With DFT-r2SCAN, we obtain for CuSr2F8 (space group C2/m, #12) a number of electrons in occupied 3d states per Cu atom of 8.7, a DOS-weighted average of E − E_F over occupied Cu 3d states of -3.34 eV, a number of electrons in occupied 2p states per F atom of 5.6 and a DOS-weighted average of E − E_F over occupied F 2p states of -2.12 eV.

With r2SCAN+U, we obtain for BaMn3(BO3)4 (space group R32) a number of electrons in occupied 5p states per Ba atom of 5.9, a DOS-weighted average of E − E_F over occupied Ba 5p states of -11.24 eV, a number of electrons in occupied 3d states per Mn atom of 4.8, a DOS-weighted average of E − E_F over occupied Mn 3d states of -4.66 eV, a number of electrons in occupied 2p states per B atom of 1.0 and a DOS-weighted average of E − E_F over occupied B 2p states of -5.98 eV.

Calculations on Mg3PbLi2O6 (space group C2/m, #12) with DFT-r2SCAN yield a number of electrons in occupied 6s states per Pb atom of 0.9, a centre of gravity of the occupied Pb 6s states with respect to the top of the valence band of -6.81 eV, a number of electrons in occupied 6p states per Pb atom of 1.0, a centre of gravity of the occupied Pb 6p states with respect to the top of the valence band of -3.34 eV, a number of electrons in occupied 2p states per O atom of 5.3 and a centre of gravity of the occupied O 2p states with respect to the top of the valence band of -1.63 eV.

Calculations on SeI2Cl (space group P1, #1) with r2SCAN+rVV10 yield a number of electrons in occupied 4p states per Se atom of 3.8, a number of electrons in occupied 5p states per I atom of 4.9, a centre of gravity of the occupied I 5p states with respect to the top of the valence band of -1.85 eV, a number of electrons in occupied 3p states per Cl atom of 5.3 and a centre of gravity of the occupied Cl 3p states with respect to the top of the valence band of -2.62 eV.